Simulation summary

tetragonal CaNiSn₂Ge (No. 107) was studied in r2SCAN, where its average DOS within approximately ±0.2 eV of the Fermi level equals 0.267 states/eV per atom, its isotropically averaged Drude plasma energy equals 3.952 eV, its bare in-plane plasma frequency ωp,ab equals 4.053 eV, its ħω_p,c equals 3.742 eV, its ⟨ρλ⟩ (orientational average) equals 22.64 10⁻¹⁶ Ω m² and its basal-plane ρλ equals 23.18 10⁻¹⁶ Ω m².
Within vdW-DF-C09, GaSb (Fm-3m) is found to have an average DOS within approximately ±0.2 eV of the Fermi level of 0.576 states/eV per atom, a Fermi-surface average of vF of 11.50 10⁵ m/s and an energy relative to zinc blende of 140.1 meV per atom.
Cu3Au-type PtCu₃ (uniaxially strained by +3% along [110]) was studied in r2SCAN, where its average DOS within approximately ±0.2 eV of the Fermi level equals 0.433 states/eV per atom, its Fermi-surface average of vF equals 6.101 10⁵ m/s, its elastic strain energy equals 5.273 meV per atom and its σ (uniaxial, tension positive) equals 4.207 GPa.
Within PBEsol, hexagonal LaIrGe (No. 194) is found to have an average DOS within approximately ±0.2 eV of the Fermi level of 0.794 states/eV per atom, an isotropically averaged Drude plasma energy of 3.830 eV, a bare in-plane plasma frequency ωp,ab of 3.967 eV, a ħω_p,c of 3.541 eV, a ⟨ρλ⟩ (orientational average) of 15.46 10⁻¹⁶ Ω m² and a basal-plane ρλ of 15.80 10⁻¹⁶ Ω m².
Within rev-vdW-DF2, orthorhombic Nb₃Mo₃RuRh (No. 25) is found to have an average DOS within approximately ±0.2 eV of the Fermi level of 1.033 states/eV per atom.
In experiments on unstrained CoFe (Pm-3m), the ordered moment is 2.9 μB (for Fe). B2 CoFe (-2% biaxial strain parallel to (111)) was studied in r2SCAN, where its average DOS within approximately ±0.2 eV of the Fermi level equals 0.371 states/eV per atom, its Fermi-surface average of vF equals 6.214 10⁵ m/s, its electron spin polarization in an energy window around EF equals -31.01 %, its largest atomic spin magnetic moment equals 3.065 μB, its elastic strain energy equals 13.56 meV per atom and its mean biaxial stress (tension positive) equals -9.826 GPa.
orthorhombic CaAuCu (No. 44) was studied in AM05, where its average DOS within approximately ±0.2 eV of the Fermi level equals 0.367 states/eV per atom.
tetragonal LaPdGa₂Al₄ (No. 123) was studied in r2SCAN, where its average DOS within approximately ±0.2 eV of the Fermi level equals 0.212 states/eV per atom.
orthorhombic Ti₂Rh₄SiGe (No. 65) was studied in HISS, where its average DOS within approximately ±0.2 eV of the Fermi level equals 0.099 states/eV per atom.
CsKO2Cl (Cm) (on the lattice of CsRbO2Cl) was studied in PBEsol, where its average DOS within approximately ±0.2 eV of the Fermi level equals 1.865 states/eV per atom.
Within LDA, tetragonal VAu₄ (No. 139) (-3% biaxial strain parallel to (001)) is found to have an average DOS within approximately ±0.2 eV of the Fermi level of 0.554 states/eV per atom and a mean biaxial stress (tension positive) of -5.194 GPa.
Within HSE06+D3(BJ), NbS2 (R-3m) (-0.5% biaxial strain in the (0001) plane) is found to have an average DOS within approximately ±0.2 eV of the Fermi level of 0.438 states/eV per atom, a Fermi-surface average of vF of 5.837 10⁵ m/s, an elastic strain energy of 0.624 meV per atom and a mean biaxial stress (tension positive) of -1.117 GPa.
cubic TiVW₂ (No. 216) was studied in HSEsol, where its average DOS within approximately ±0.2 eV of the Fermi level equals 0.992 states/eV per atom and its Fermi-surface average of vF equals 5.774 10⁵ m/s.
orthorhombic W₂Ta (No. 65) was studied in BLYP, where its average DOS within approximately ±0.2 eV of the Fermi level equals 0.435 states/eV per atom.
Within AM05, trigonal Pt₃Cu₂ (No. 164) is found to have an average DOS within approximately ±0.2 eV of the Fermi level of 0.826 states/eV per atom.
Within PBEsol, ZrAgAl2 (P4/mmm) (on the lattice of ZrCuAl2) is found to have an average DOS within approximately ±0.2 eV of the Fermi level of 0.388 states/eV per atom, a Fermi-surface average of vF of 5.809 10⁵ m/s, an isotropically averaged Drude plasma energy of 4.974 eV, a bare in-plane plasma frequency ωp,ab of 4.693 eV, a ħω_p,c of 5.493 eV and a ⟨ρλ⟩ (orientational average) of 13.55 10⁻¹⁶ Ω m².